formula & space group & system & experiment & theory & remark & result \\
\hline
CuO$_{2}$ & #61 & - & - & r2SCAN+U & - & total magnetic moment per atom 0.00 μB/atom \\
KNH$_{2}$ & #11 & - & formation enthalpy -128.9 kJ/mol (single crystal, 298 K) & r2SCAN meta-GGA & - & E$_{f}$ -0.42 eV/atom \\
CaAlF$_{5}$ & #63 & - & - & r2SCAN meta-GGA & - & total magnetic moment per atom 0.00 μB/atom \\
SiO$_{2}$ & #10 & - & SiO2 (amorphous): formation enthalpy -903.49 kJ/mol, or -3.1213 eV/atom (298.15 K) & r2SCAN meta-GGA & - & E$_{f}$ -2.79 eV/atom \\
ScVMoO$_{7}$ & #14 & - & - & r2SCAN+rVV10 & - & calculated E$_{gap}$ 3.48 eV \\
C15 Laves phase CeIr$_{2}$ & - & - & - & r2SCAN meta-GGA & the magnetic order is undecided & site magnetic moment (max.) 0.36 Bohr magnetons; saturation magnetisation μ_0M_s 0.08 T; spin polarization ratio at the Fermi energy (absolute value) 4 %; energy of the lowest non-ferromagnetic order relative to the ferromagnetic state 4 meV per magnetic atom \\
Sr$_{3}$YFeN$_{4}$ & #2 & - & - & r2SCAN meta-GGA & - & total magnetic moment per atom 0.23 μB/atom \\
Fe$_{2}$S$_{3}$ & #36 & - & - & r2SCAN+rVV10 & - & volume 20.7 Å^3/atom \\
CrSi$_{2}$ & #70 & - & CrSi2 (P6222): shear modulus 147 GPa, Young's modulus 347 GPa & r2SCAN meta-GGA & - & shear modulus μ 155.9 GPa; elastic modulus (E) 377 GPa \\
Li$_{26}$MgBi$_{9}$ & #193 & - & - & r2SCAN+rVV10 & the magnetic order is undecided & total magnetic moment per atom 0.01 μB/atom \\
CoInTeO$_{5}$ & #4 & - & - & r2SCAN+U+rVV10 & - & E$_{f}$ -1.42 eV/atom \\
NiAlAsSe & P3m1 & - & - & r2SCAN+rVV10 & - & E$_{f}$ -0.57 eV/atom \\
MgHg2As2 & P42/nmc & - & - & r2SCAN+rVV10 & - & density ρ 7.40 g cm⁻³; cohesion energy 2.00 eV/atom; Fermi-level density of states 0.01 per eV per atom \\
YFeC & #131 & - & - & DFT (PBEsol) & the magnetic order is undecided & total magnetic moment per atom 0.37 μB/atom \\
NbMoAs$_{2}$ & #11 & (10$\bar{1}$) face & - & r2SCAN meta-GGA & - & surface energy γ 1.20 J/m² \\
Mo$_{10}$P$_{7}$ & #174 & no spin & - & r2SCAN+rVV10 & - & volume 14.2 Å^3/atom \\
Mo$_{2}$O$_{5}$ & #2 & - & - & r2SCAN+U & - & density ρ 4.17 g cm⁻³; E$_{hull}$ (compound itself excluded from the hull) 33 meV per atom \\
CuAlSeS & #33 & - & - & HSE06 hybrid DFT & - & volume 20.3 Å^3/atom \\
full-Heusler ScCo$_{2}$Sn & - & - & - & r2SCAN meta-GGA & - & density ρ 7.78 g cm⁻³; E$_{hull}$ (compound itself excluded from the hull) -16 meV per atom; cohesion energy 4.55 eV/atom; Fermi-level density of states 0.26 per eV per atom \\
TaNb$_{2}$N$_{5}$ & #63 & (110) face, against: water & - & G₀W₀@r2SCAN, with the vacuum from r2SCAN & - & quasiparticle ionisation energy (IE) from G_0W_0 6.41 eV; G0W0 electron affinity 4.82 eV \\
GaAsSe & #6 & (10$\bar{1}$) face & - & r2SCAN meta-GGA & may be polar & surface energy γ 0.36 J/m² \\
LiLu$_{2}$TaO$_{6}$ & #31 & - & - & an optimally tuned hybrid with spin-orbit coupling & - & calculated E$_{gap}$ 6.75 eV \\
Cs$_{4}$CuGaTe$_{4}$ & #111 & - & - & HSE06 hybrid DFT & - & calculated E$_{gap}$ 2.14 eV \\
Rb$_{2}$SiP$_{2}$ & #72 & (010) face & - & r2SCAN meta-GGA & - & surface energy γ 0.19 J/m² \\
Ta$_{4}$B$_{3}$ & #220 & - & - & r2SCAN meta-GGA & - & total magnetic moment per atom 0.00 μB/atom \\
MgCr$_{2}$As$_{2}$ & #137 & - & - & r2SCAN+rVV10 & the crystal is unstable & −ΔE$_{rxn}$ for O$_{2}$ uptake 12.99 eV per molecule \\
WNiP & #189 & - & - & r2SCAN meta-GGA & - & E$_{f}$ -0.35 eV/atom \\
LaYIn4 & Pmma & - & - & r2SCAN meta-GGA & the magnetic order is undecided & site magnetic moment (max.) 0.09 Bohr magnetons; saturation magnetisation μ_0M_s 0.03 T; spin polarization ratio at the Fermi energy (absolute value) 6 %; energy of the lowest non-ferromagnetic order relative to the ferromagnetic state 2 meV per magnetic atom \\
ZrCo4Ge2 & P42/mnm & - & - & DFT (PBEsol) & - & volume 12.8 Å^3/atom \\
Sr2IrSiSe6 & P21 & - & - & r2SCAN meta-GGA & - & density ρ 5.46 g cm⁻³; cohesion energy 4.15 eV/atom \\
HoPtAu & #189 & - & - & r2SCAN meta-GGA & - & volume 20.1 Å^3/atom \\
GeTeSe & #14 & - & - & r2SCAN+rVV10 & - & volume 33.9 Å^3/atom \\